Computed values

When orthorhombic YPdSi (space group Pmmn) (after r2SCAN structural relaxation, unit cell with a < c < b) is calculated with r2SCAN+SOC + Boltzmann transport with a constant mean free path (remark: the same calculation in r2SCAN missed its lab check; so anisotropic that a polycrystal's value can lie far from the mean), the apparent carrier density from the size of the mean Hall coefficient at 295 K is 1.55 ×10²² cm⁻³ and the Hall mobility at 295 K per nm of mean free path is 1.55 cm²/(V s). When the C54 TiSi2(001) / 3 atomic planes of Ta-terminated rock-salt TaN(111) / bcc Mo(110) junction (layers given bottom to top with 6, 14 and 16 surface cells, strained no more than 2.5%, close-packed directions each rotated from the preceding crystal's by 18° then 0°, cell chosen with a < b < c) is calculated with r²SCAN (remark: this method missed its lab check; an idealized interface), the work of adhesion (between the lower TiSi2 and the TaN) is 4.42 J/m² and the work of adhesion (between the TaN and the upper Mo) is 5.87 J/m².